Simulation summary

Q: What does a calculation of effective masses (r²SCAN on HSE06's structure, without spin-orbit coupling) give for CaB3C4N in Pmm2?
A: The hole effective mass in the lightest direction is 0.25 m0, the maximum eigenvalue of the hole effective-mass tensor is 4.35 m0, the separation ΔE between the top valence band and the next lower band at the hole band edge is 1.05 eV, the smallest vertical gap to the next band up among states near the conduction band edge is 1.16 eV, the minimum splitting between the top two valence bands near the VBM is 0.77 eV and the direction-averaged effective mass of electrons or holes, whichever is heavier (r2SCAN) is 0.44 m0.